{"compound": "monoclinic Mn2V3O8", "space_group": "C2/m, no. 12", "method": "r2SCAN+U", "formation energy [eV/atom]": -2.35}
{"compound": "TaBeB", "space_group": "P-6m2", "method": "DFT (r2SCAN)", "density [g/cm³]": 11.26, "energy above competing phases [meV/atom]": -82, "cohesive energy [eV/atom]": 6.71, "states at Fermi level [per eV per atom]": 0.06}
{"compound": "monoclinic Ru5Ir7", "space_group": "Cm, no. 8", "method": "DFT (r2SCAN)", "shear modulus [GPa]": 243, "Young's modulus [GPa]": 595}
{"compound": "trigonal SnTe5", "space_group": "P-3m1, no. 164", "system": "(10-10)-oriented surface", "method": "r2SCAN+rVV10", "surface energy [J/m2]": 0.34}
{"compound": "Rb3Bi2I6Cl3", "space_group": "P-3m1", "method": "r2SCAN+rVV10", "density [g/cm³]": 4.45, "energy above competing phases [meV/atom]": 46, "cohesive energy [eV/atom]": 2.67}
{"compound": "Pt3Bi4Te2", "space_group": "P31m", "method": "DFT (PBEsol)", "net magnetic moment [μB/atom]": 0.00}
{"compound": "monoclinic SrGeSe2", "space_group": "P2_1/c, no. 14", "system": "(100)-oriented surface", "method": "r2SCAN+rVV10", "surface energy [J/m2]": 0.46}
{"compound": "cubic ReGe53", "space_group": "F-43m, no. 216", "method": "DFT (r2SCAN)", "formation energy [eV/atom]": 0.06}
{"compound": "tetragonal CaCu2O4", "space_group": "I4_1/a, no. 88", "method": "DFT (r2SCAN)", "bulk modulus [GPa]": 132}
{"compound": "LiGaGe-type LiBeSb", "method": "HSE06+D3", "formation energy [eV/atom]": -0.38}
{"compound": "rhombohedral CdAlAsSe", "space_group": "R3m, no. 160", "system": "(11-20)-oriented surface", "method": "RPBE", "remark": "relaxed again to a volume 10% larger than its try's", "adsorption energy of H by RPBE [eV]": 0.66}
{"compound": "orthorhombic Fe3TiO8", "space_group": "Immm, no. 71", "method": "DFT (r2SCAN)", "bulk modulus [GPa]": 163}
{"compound": "TmCrO4", "space_group": "I41/amd", "method": "hybrid DFT (HSE06)", "formation energy [eV/atom]": -2.60}
{"compound": "Cd3Zn8SnTe12", "space_group": "P1", "method": "HSEsol", "net magnetic moment [μB/atom]": 0.00}
{"compound": "monoclinic Sr3Ga2P4", "space_group": "C2/c, no. 15", "method": "DFT (r2SCAN)", "volume [Å³/atom]": 25.0}
{"compound": "cubic Ca7MgF16", "space_group": "F-43m, no. 216", "system": "spin polarisation off", "method": "PBE0", "formation energy [eV/atom]": -4.01}
{"compound": "cubic Pb2Y2O7", "space_group": "Fd-3m, no. 227", "system": "(331)-oriented surface", "method": "DFT (r2SCAN)", "remark": "may be polar", "surface energy [J/m2]": 1.14}
{"compound": "monoclinic CaThNb2O8", "space_group": "C2, no. 5", "method": "DFT (r2SCAN)", "density [g/cm³]": 6.22, "energy above competing phases [meV/atom]": 1, "cohesive energy [eV/atom]": 7.03, "experimental value": "CaThNb2O8 (monoclinic, C2/c): density = 6.18 g/cm³ (powder)"}
{"compound": "tetragonal Hf3Ge", "space_group": "P4_2/n, no. 86", "method": "DFT (r2SCAN)", "bulk modulus [GPa]": 130}
{"compound": "orthorhombic ScMoSi", "space_group": "Pnma, no. 62", "system": "(210)-oriented surface", "method": "DFT (r2SCAN)", "work function [eV]": 4.29}
{"compound": "La4Bi2O", "space_group": "I4mm", "method": "r2SCAN+rVV10", "largest atomic moment [μB]": 0.31, "magnetisation [T]": 0.09, "size of the spin polarisation at Fermi level [%]": 35}
{"compound": "NaTbSe2", "space_group": "I41/amd", "method": "rev-vdW-DF2", "density [g/cm³]": 5.64, "energy above competing phases [meV/atom]": 32}
{"compound": "SrCaO2", "space_group": "Pnma", "method": "hybrid DFT (HSE06)", "calculated least direct gap [eV]": 4.58, "calculated band gap with spin-orbit coupling [eV]": 4.57}
{"compound": "tetragonal YNi4In6", "space_group": "I-42m, no. 121", "system": "(310)-oriented surface, spin polarisation off", "method": "DFT (r2SCAN)", "surface energy [J/m2]": 1.28}